Zr2Fe2GeSb [I-42d], ↑↓↑↓ spin stacking of (001) planes by DFT (r2SCAN) -> volume 19 Å³ per atom
NiPt2AgAl4 [Pmmm] by hybrid DFT (HSE06) -> volume 14 Å³ per atom
CaLaMg [I4mm] by SevenNet-l3i5 (machine-learned potential) -> volume 35 Å³ per atom
NbMoSi2C4 [P3m1] by DFT-PBEsol -> volume 12 Å³ per atom
BaBi2PdO5 [P4/mbm] by SevenNet-0 (machine-learned potential) -> volume 16 Å³ per atom
Hg4Zn3Te7 [R3m], R3m ordering, 14% unlike pairs by DFT-PBEsol -> volume 32 Å³ per atom
CuZnGa2 [Cmcm], -3% biaxial strain in the (010) plane by DFT (r2SCAN) -> volume 15 Å³ per atom
IrPb2 [Fm-3m] by OFR2 -> volume 24 Å³ per atom